First-principles data

Ta2NbWRu2 (space group Cmmm), at 15 GPa | r2SCAN+SOC | density of electronic states g(E) within roughly 0.2 eV on either side of the Fermi level 0.583 states/eV per atom
WMo₃SSe₇ (space group P3m1), under 1.5 GPa | r2SCAN+D3(BJ) | dilatation ΔV/V -3.006 %
ZrTiPd (space group P4/nmm) | MACE-MPA-0 (machine-learned potential) | min. optical phonon freq. at Γ (imag. as negative) 73.56 cm-1
Ca2MgAsClI2 (space group Pm) | BEEF-vdW (remark: without LO-TO splitting) | highest-frequency Γ mode without LO–TO splitting 320 cm-1
Hf₃CN₂ (space group I4/mmm), using the Ti₃CN₂ cell parameters | DFT (r2SCAN) | average nearest-neighbor distance 2.125 Å | average distance from the Hf site to its 6 nearest neighbors 2.135 Å
K₂Li₂SSe (space group P4mm) | PET-MAD-S 1.6 (machine-learned potential) | average volume per atom 23.0 Å³ per atom
MoSe₃ (molybdenum triselenide) (space group Pnma) | hybrid DFT (HSE06) | calculated direct gap Eg,dir 0.783 eV
InAlGaAs2Sb (space group Cm) | hybrid DFT (HSE06) (remark: doubtful: the gap is so narrow that the bands may be inverted) | hole conductivity effective mass (directional harmonic mean) 0.106 m_e